First-principles data

β-quartz GeO2 in No. 180
functional: SevenNet-l3i5 (machine-learned potential)
energy relative to the P3221 phase: 57.85 meV per atom

SiO2 in I41/amd
functional: revPBE
energy relative to the P3221 phase: 288.2 meV per atom

Se in C2/m
functional: DFT (PBE)
remark: doubtful: it includes the strain energy of another functional's geometry
energy relative to the P3221 phase: 140.2 meV per atom

HgS in P63/mmc
functional: DFT (PBE)
remark: doubtful: it includes the strain energy of another functional's geometry
energy relative to the P3221 phase: 226.9 meV per atom

monoclinic Te in No. 12
functional: SevenNet-0 (machine-learned potential)
energy relative to the P3221 phase: 0.00 meV per atom

SnO2 in P3121
functional: DFT (PBE)
energy relative to the P3221 phase: 0.00 meV per atom

monoclinic AlPO4 in No. 4
functional: SevenNet-0 (machine-learned potential)
energy relative to the P3221 phase: -5.78 meV per atom